Q: What does r²SCAN give for the $\mathrm{Sn_{Co}}$ defect in rhombohedral perovskite LaCoO$_3$ (1/8 substitution)?
A: The near-Fermi-level density of states (DOS, window half-width ≈ 0.4 eV) is 0.173 states/eV per atom, the near-E$_F$ spin polarization is -86.05 %, the net magnetic moment of the simulation cell (spin only) is 11 Bohr magnetons and the maximum site-projected spin moment is 2.767 Bohr magnetons.

Task: estimate the LDA result for a neutral Ge vacancy (next to 1 C) in Ge3C in P63mc (32-atom cell) (remark: doubtful).
Answer: near-Fermi-level density of states (DOS, window half-width ≈ 0.4 eV) 0.207 states/eV per atom

Q: What does r²SCAN+D3(BJ) give for RbAu$_4$In$_6$ in P$\bar{6}$m2?
A: The near-Fermi-level density of states (DOS, window half-width ≈ 0.4 eV) is 0.324 states/eV per atom.

Task: estimate the PBEsol result for Li$_2$MnNiO$_4$ in I$\bar{4}$m2.
Answer: near-Fermi-level density of states (DOS, window half-width ≈ 0.4 eV) 0.272 states/eV per atom, near-E$_F$ spin polarization 25.59 % and maximum site-projected spin moment 3.270 Bohr magnetons